KZrSe2F (P21/m)
functional: HSE06 hybrid DFT
calculated direct gap E_g^dir: 1.93 eV

Ti5SiSb2 (I4/mcm), (100) facet
functional: r2SCAN meta-GGA
vacuum work function: 4.21 eV

Zr Σ7(21-30) with two Si
functional: DFT (PBE)
grain boundary energy per unit area: -0.167 J/m²
ΔE_seg: -1.01 eV per solute
E_seg of the least bound solute: -1.33 eV
GB excess volume: 0.585 Å

Au2InGa2Sn (R3m)
functional: r2SCAN+rVV10
average volume per atom: 21.3 Å³/atom

WSe2 grown at 900 °C (anion share 0.5) with Nb at a doping level of 10^20.7 cm⁻³
functional: VASP (PBEsol with hybrid band edges)
remark: in holes, at the solubility limit
log10 of the doping limit in cm⁻³: 20.69

barium gadolinium oxide Ba3Gd4O9 (R3)
functional: r2SCAN meta-GGA
remark: the magnetic order is undecided
largest atomic magnetic moment: 6.83 μ_B
magnetic polarization J: 0.00 T
energetic preference for ferromagnetism over the lowest-lying alternative ordering: -2 meV per magnetic atom

BPS4 (I-4), substitutional Be on the B site
functional: the study of a defect in DD-RSH-CAM (on r2SCAN+rVV10's structures)
DD-RSH-CAM acceptor transition level of the defect relative to the valence band maximum: 0.46 eV
deepest defect level from the nearest band edge (DD-RSH-CAM): 0.46 eV

Cs2Pt intermetallic (P63/mmc)
functional: DFT (PBE)
average volume per atom: 40.3 Å³/atom

gadolinium ruthenium phosphide Gd4RuP3 (Pm-3m)
functional: r2SCAN meta-GGA
average volume per atom: 23.3 Å³/atom

KHCO2 (Cmcm)
functional: DD-r2SCANH
calculated E_gap: 9.14 eV

PtS (P42/mmc), (112) surface
functional: r2SCAN+rVV10
specific surface energy: 1.35 J/m²

PbTh3Si4O16 (Cm)
functional: r2SCAN+rVV10
density: 6.76 g/cm³
cohesive energy per atom: 6.84 eV per atom